With PBEsol, we obtain for Y incorporated on the Ti sublattice (Y_Ti) in tistarite (titanium(III) oxide) (sublattice concentration 1/16) a N(E) within ~0.4 eV of E_F of 0.542 states/eV per atom. Calculations on Al incorporated on the Zn sublattice (Al_Zn) in orthorhombic InLaTe3Zn [Cmcm] (sublattice concentration 1/6) with r2SCAN yield a unit-cell parameter a of 4.499 Å, a lattice parameter b of 15.13 Å, a length of lattice vector c of 12.15 Å, an average distance from the impurity site to the 4 nearest atoms of 2.673 Å and a volume change per atom of 0.360 %. Calculations on cubic beryllium oxide(110) [F-43m] (film 10.8 angstroms in thickness) with HISS yield a CBM depth below vacuum of 0.88 eV. Experiment gives BeO (P63mc) an electron affinity of 1.5 eV. With HSE06, we obtain for orthorhombic HfNi2Ru4Zn [Amm2] a formation energy of -0.05 eV/atom. With HSE06, we obtain for tetragonal Mg2Pd3Zn(110) [P4/mmm] (film 8.4 angstroms in thickness) (remark: doubtful: it includes the strain energy of another functional's geometry) a surface energy per unit area of 1.23 J/m2. With PBEsol+SOC, we obtain for beta-uranium disilicide(11-20) (film 4.0 angstroms in thickness) (remark: doubtful: differences from other cells or methods may come from unequal k-meshes, smearings or other settings) a largest atomic spin magnetic moment of 1.553 μ_B and a magnitude of the largest atomic orbital magnetic moment of 2.147 μ_B. Calculations on rhombohedral GeSc2Te4 [R3m] with LDA yield a N(E) within ~0.4 eV of E_F of 0.230 states/eV per atom. Calculations on Cd incorporated on the Ca sublattice (Cd_Ca) in orthorhombic CaIn4MgNi2 [Amm2] (sublattice concentration 1/4) with r2SCAN+rVV10 yield a substitution energy of 1.61 eV.